Computed values

| Crystal | Symmetry | Case | Functional | Remark | Result |
|---|---|---|---|---|---|
| polar orthorhombic (Pca21) Hf₀.₅Zr₀.₅O₂ with Ca on 6.25% of the cation sites and W on 6.25% of the cation sites | - | mechanically free, single Hf₁₄Zr₁₄Ca₂W₂O₆₄ SQS, monodomain, long axis as 1, polarization as 3, sign of P taken from the fluorite reference | r2SCAN+rVV10 | - | clamped-ion contribution to the piezoelectric constant e33 0.63 C/m2; internal-strain contribution to the piezoelectric constant e33 -2.23 C/m2; clamped-ion elastic constant C33 435 GPa |
| the gas-phase dissociative ionization e⁻ + RhF → Rh⁺ + F + 2 e⁻ | - | - | r2SCAN-D4//ωB97X-D3(BJ) | not checked against measurements; an electronic state is unsure; an atom's spin-orbit lowering may be too small | thermochemical onset at 0 K 11.74 eV |
| the reaction AlH(CH3)2Br* + TiBr3* → Ti(CH3)Br3* + AlH(CH3)Br* on Al-terminated γ-TiAl(110) | - | - | r2SCAN+rVV10//rev-vdW-DF2 | this method puts whole depositions too far uphill; a bond is so stretched that an adsorbate may be little more than its pieces; the energy of spin polarization is rev-vdW-DF2's; the slab's lower magnetic state isn't used | ΔE of reaction with adsorbates at infinite separation -0.30 eV |
| non-crystalline Si₃N₄ with 4.3 surface NH₂ and 4.3 surface NH per square nanometer | - | MoCl5 adsorbed on a full inhibitor layer of HCOOH (bound by HCOOH + NH2* → CHO2* + NH3; 4.3 per nm²), less one molecule per cell,, surface cell area 1.16 nm² | r2SCAN+rVV10 | one patch of a glass that a learned potential made; the slab has a lower form | minimum Cl(molecule)–H(surface) distance 2.50 Å; nearest-neighbor distance from the molecule's Mo to inhibitor O 2.18 Å; elevation of the precursor's Mo above the highest non-hydrogen atom of the undisturbed layer 1.2 Å; Bader net charge of the adsorbate -0.11 e |
| otherwise H-terminated Si(001)-2×1 | - | band of the Si-H stretch of SiH bonded to Cl and two Si (one mode per cell) at the reacting site before the step Cl* + H* → HCl(g) (with one atom from each of two neighbouring top atoms that aren't dimerised (SiH-Cl and GeH-H); each site atom also has an outer H), 2.4 nm² surface cell | rev-vdW-DF2 | - | average bond length for the stretching mode 1.503 Å |
| layered hexagonal (held flat) AlN with Sc on 25% of the cation sites | - | stress-free, one quasi-random Al36Sc12N48 cell | r2SCAN | - | a lattice parameter 3.397 Å; cell length c 4.255 Å |
| COOH* dissociation to CO₂* + H* on the Al₃Sc(111) surface exposing both Al and Sc | - | - | optB88-vdW//rev-vdW-DF2 | the same calculation in rev-vdW-DF2 missed its lab check | barrier height from the adsorbed reactant to the transition state 0.74 eV |
| amorphous indium gallium zinc oxide with an atomic ratio of In:Ga:Zn = 2:2:1 | - | O atom (bonded to 2 In and 1 Ga; 3.53 Å from the defect) at interstitial H (charge +1; as a hydroxyl; nearest metals Ga at 2.5 Å, Ga at 2.5 Å, In at 2.6 Å, Ga at 2.7 Å and In at 3.1 Å) | LAK on r2SCAN geometries | such values missed their lab check; a learned potential made the glass; the sign means little, as η is near 1 | ¹⁷O quadrupolar coupling constant C_Q -4.03 MHz |
| gas-phase reaction ReCp(CO)2(PH3) → ReCp(CO)(PH3) + CO | - | - | CCSD(T)//PBE0-D3(BJ) | not checked against measurements; a ground state's spin is unsure | bond dissociation enthalpy (BDE) at 298 K 285.6 kJ/mol |
| TiN(111) capped by 1 ML O in the next-layer N positions, with one in three O bearing H | - | trichloro(cyclopentadienyl)hafnium adsorbed, surface cell area 0.93 nm² | rev-vdW-DF2//r2SCAN+rVV10 | not checked against measurements | adsorption energy for molecular (undissociated) adsorption, negative if favourable -0.82 eV |
| ZnCu | Pm3̄m | slip by 1/2[11̄1] on the (110) plane | r2SCAN | not checked against measurements | unstable stacking energy, atoms relaxed only perpendicular to the fault plane 447 mJ/m²; fractional slip displacement at the energy maximum, relaxed only along the plane normal 0.52; theoretical shear strength from the maximum slope of the γ-surface slip path, with relaxation only perpendicular to the slip plane 5.58 GPa; GSFE at full slip (normal relaxation only) 105 mJ/m² |
| bare Cu(111) | - | reaction Ti(NMe2)4 → Ti(NMe2)3* + NMe2* (dissociative adsorption), 0.88 nm² cell | rev-vdW-DF2//r2SCAN+rVV10 | not checked against measurements | adsorption energy of the reactant before it reacts (negative values mean binding) -0.97 eV; reaction energy relative to the separated reactants -0.57 eV; reaction energy at the most stable site found, from separated reactants to product -0.80 eV |
| calcium- and tantalum-codoped wurtzite AlN, with 33.3% and 16.7% of cation sites occupied, respectively | - | unstressed, disorder represented by a single Al₂₄Ca₁₆Ta₈N₄₈ quasirandom cell | HSE06 on r2SCAN+rVV10 geometries | this method missed its lab check | computed bandgap (counting any defect levels) 2.56 eV |
| ferroelectric NbLiO₃ | - | point defect In_Li | DD-RSH-CAM | - | minimum In–O interatomic distance in charge state +2 2.09 Å; magnitude of the In displacement from its lattice site for defect charge +2 0.06 Å; minimum In–O interatomic distance in charge state +1 2.08 Å; magnitude of the In displacement from its lattice site for defect charge +1 0.03 Å |
| gas-phase reaction [PbEt2]2 → 2 PbEt2 | - | - | ωB97M(2)//PBE0-D3(BJ) | not checked against measurements | heat of dissociation at 298 K 41.3 kJ/mol |
| pristine Mo(110) | - | ordered monolayer of the carboxylic acid C12H24O3 (R-COOH → RCOO* + ½ H2, R = 11-hydroxyundecyl), surface density 4.77 molecules per nm², 1 in each cell | rev-vdW-DF2 | this kind of calculation missed its lab check; such tilts were far too large; a carboxylate has bent over, and binds through its carbon too | tilt angle of the tails relative to the surface normal 36 ° |
| amorphous indium gallium zinc oxide with an atomic ratio of In:Ga:Zn = 10:1:1 | - | O atom (bonded to 3 In and 1 Ga; to 3 In without the defect; 2.63 Å from the defect) at interstitial H (charge -1; as H on metal; nearest metals In at 1.8 Å, In at 2.1 Å, In at 2.8 Å, In at 2.8 Å and In at 2.8 Å) | r2SCAN | such values missed their lab check; a learned potential made the glass; usually not the lowest form at this charge | ¹⁷O quadrupolar coupling constant C_Q -1.88 MHz; asymmetry ηQ of the quadrupole coupling tensor 0.66 |
| bare α-Al2O3(0001) | - | - | HSE06//r2SCAN+rVV10 | a thin slab's edges, which may be those of its other face | valence-band maximum (VBM) referenced to the vacuum level -7.37 eV |
| gaseous CH2FCH=CH2⁻ | - | doublet, in loosely held pieces, anion of: 3-fluoropropene | ωB97X-D3(BJ) | the ion is at best metastable | Hirshfeld charge q(F) -0.72 e; Hirshfeld ρs(F) 0.00 |
| monoclinic HfO₂ (1̄11), hydroxylated to 2.3 terminal and 2.3 bridging OH per nm², with 3.1 HF adsorbed per nm² | - | 1.31 nm² supercell | HSE06//r2SCAN+rVV10 | - | vacuum level shift relative to the unmodified surface, referenced to the electrostatic potential deep in the slab 0.06 eV |
| zinc-blende SiGe | F-43m | C on Si's site next to interstitial H, an ordered alloy, charge 0, spin 1/2, about C3v symmetry, nucleus: C with 1 H at 1.11 Å and 3 Ge at 2.05 Å, part of the defect, 3.27 Å from the atom with the most spin | r2SCAN on HSE06 geometries | in a test radical the isotropic part was over 25% off the all-electron value | ¹³C isotropic hyperfine parameter a_iso 108 MHz; ¹³C anisotropic hyperfine parameter b (A∥ = a + 2b) 6.39 MHz |
| SiH(NMe2)3 adsorbed on bare Ge(100), with buckled dimers (p(2×2)) | - | coverage 0.78 per nm², intact | rev-vdW-DF2//r2SCAN+rVV10 | the same calculation in r2SCAN+rVV10 missed its lab check | adsorption energy (negative if bound) -1.24 eV |
| bare Si(100)-p(2x2) slab with buckled dimers compared with an amorphous SiO₂ slab terminated by 4.1 OH per nm² | - | initial uptake of GeH4 with no inhibitor, partial pressure of the precursor: 10 Pa | transition-state theory on r2SCAN+rVV10 (no better than guessing on published processes) | this method missed its lab check on sticking probabilities; first steps on ideal surfaces, not a film's selectivity; one patch of a glass that a learned potential made; the reference surface relaxed to a lower form; the slab has a lower form; this approach missed its lab check on selectivity; uptake on bare Si may be too low | log10 of the ratio of the uptake rate on bare Si to that on SiO₂ at 400 °C 11.8; log10 of the ratio of the uptake rate on bare Si to that on SiO₂ at 500 °C 10.3; log10 of the ratio of the uptake rate on bare Si to that on SiO₂ at 600 °C 8.9 |
| gas-phase silylation reaction TiBr₄ + Si₂Cl₆ → Ti(SiCl₃)Br₃ + SiBrCl₃ | - | - | ωB97M-V//ωB97X-D3(BJ) | not checked against measurements | enthalpic barrier at 298 K from infinitely separated reactants along the singlet reaction path 220.9 kJ/mol |